{"formula": "Mn3FeGa2", "sg": "Cm", "xc": "DFT (r2SCAN)", "compression modulus [GPa]": 90}
{"formula": "TaPd23Sb12Te12", "sg": "R3", "xc": "DFT (r2SCAN)", "compression modulus [GPa]": 106}